Calculations on Mn on Si's site in zinc-blende SiGe in F-43m (an ordered alloy, charge +1, spin 1, about Td symmetry, nucleus: Ge with 3 Si at 2.39 Å and 1 Mn at 2.51 Å, 2.51 Å from the atom with the most spin, mean of 4 alike) with PBEsol on HSE06 geometries (remark: may be spin-contaminated) yield a N↑ − N↓ in the atom's Voronoi cell of -0.106 electrons. With HSE06 on r2SCAN geometries, we obtain for hafnium-doped α-Ga<sub>2</sub>O<sub>3</sub> (R-3c), 6.25% Ga-site substitution, 2.6×10²¹ cm⁻³ (regularly spaced neutral dopants, constrained to the pristine r2SCAN cell, no SO coupling) (remark: not checked against measurements) a height of the Fermi level above the conduction band bottom for rigid-band doping of the pure crystal to the same free-electron density of 1.841 eV and a N(E<sub>F</sub>) of the undoped host with rigid bands filled to the same electron concentration of 2.9e+21 per eV per cm³. Calculations on the reaction Ga(C2H5)3(g) → Ga(C2H5)2* + C2H5* (dissociative adsorption) at the two atoms of one dimer (bare Ge and bare Ge) on otherwise H-covered Ge(001)-2×1 (2.56 nm² cell) with r2SCAN+rVV10 yield a change in activation energy on including ZPE, with the adsorbed state as the initial state of 0.00 eV, a ΔZPE of the transition state relative to the separated reactants of 0.00 eV, a zero-point correction to E<sub>ads</sub> before reaction of 0.00 eV and a difference in zero-point energy between the product and the separated reactants (product minus reactants) of 0.05 eV. With HSE06, we obtain for the Ru<sub>Ge</sub> defect in rutile GeO<sub>2</sub> in P4<sub>2</sub>/mnm, tetragonal (charge +1, spin 3/2, about D2h symmetry, nucleus: O with 3 Ge at 1.88 to 1.91 Å, 3.45 Å from the atom with the most spin, mean of 4 alike) a smallest-magnitude principal value of the ¹⁷O hyperfine tensor of -1.82 MHz, an intermediate-magnitude principal value of the ¹⁷O hyperfine tensor of -1.91 MHz, a ¹⁷O principal hyperfine coupling constant (largest in magnitude) of -3.72 MHz and a core spin-polarisation contribution to A<sub>iso</sub>(¹⁷O) of 0.56 MHz. With r2SCAN+rVV10//rev-vdW-DF2, we obtain for the reaction HCOOH* → HCOO* + H* on Mo(110) precovered with 1.1 PhMe per nm² (1.75 nm² cell) (remark: the same calculation in rev-vdW-DF2 missed its lab check on clean surfaces' barriers; any barrier to entering the layer is left out) an E<sub>TS</sub> relative to the gas-phase reactant of -1.37 eV. With r2SCAN, we obtain for Y at the coincidence interface of Cu(111) with β-Si3N4(0001) (one solute atom per 0.50 nm², matched at 9:1 surface cells, rotated by 0°, Si3N4 strained by -0.3% and -0.3%) (remark: this method missed its lab check; an idealized interface, with no sites tried inside the Si3N4; may not be fully relaxed; the conductor would break within itself first; the fracture surfaces are metastable; includes a transfer of charge that parted faces wouldn't have) a solute-induced change in the work of separation per solute atom in the Rice-Wang model, solute on the Si<sub>3</sub>N<sub>4</sub> side after fracture (negative = embrittling) of -1.51 eV and a W<sub>sep</sub>(segregated) − W<sub>sep</sub>(clean) per unit area, solute on the Si<sub>3</sub>N<sub>4</sub> fracture surface of -0.49 J m⁻². With r2SCAN, we obtain for Ag on Zn's site in zinc-blende ZnS in F-43m (net spin 1 μB at charge 0 and 0 μB at charge -1) (remark: such values missed their lab check) a spectral width of the emission at T = 0 K (e⁻ capture, initial q = 0) of 0.17 eV and a photoluminescence linewidth at 0 K for recombination of a valence-band hole with the defect in charge state -1 of 0.15 eV. Calculations on a shorted capacitor of tetragonal (P42/nmc) Hf0.5Zr0.5O2 (100) between O-ended RuO2(100) electrodes (8 cation planes thick, ordered alloy, clamped to the polar phase's lattice, pseudocubic indices, fourfold axis in the plane along the polar phase's long axis, rutile RuO2 strained to fit the film, abrupt single-domain model) with HSE06 band edges on the r2SCAN+rVV10 line-up (remark: this method missed its lab check; an electrode reconstructed) yield a two-interface average electron barrier Φ<sub>e</sub> of 3.37 eV and a mean Schottky barrier for holes at the two interfaces of 2.56 eV.